Computed values

HSE06 gives interstitial-type H defect near the boundary of non-crystalline ZrO2 on non-crystalline Al2O3 (0.3 Å from interface 2 in a-Al2O3, bonded to 1 O for q = +1 and to 2 Zr for q = -1) (remark: one site in one model; the H stays a proton, with its electrons on the stack's own atoms; this method missed its lab check) an isotropic hyperfine coupling constant A_iso of the 91Zr nucleus with the most spin density, charge state 0 of -31.8 MHz.

HSE06 predicts that V_O + H near the interface of a-ZrO2 on a-SiO2 (0.3 Å into the a-ZrO2 from interface 1) (remark: one site in one model; this method missed its lab check) has an isotropic hyperfine coupling constant A_iso of the 91Zr nucleus with the most spin density, charge state 0 of 75.2 MHz.